Computed values

According to r2SCAN+rVV10, P2S7 (P21/c) has an effective mass of holes in the a direction of 0.84 m0, an effective mass of holes along c* of 3.8 m0 and a b-axis hole mass m_h,b of 4.2 m0. At the r2SCAN+rVV10 level, BaHfCl6 (C2/c) shows a hole mass 19° off [101] of 4.7 m0, a hole mass 15° off [10−1] of 6.4 m0 and a b-axis hole mass m_h,b of 16 m0.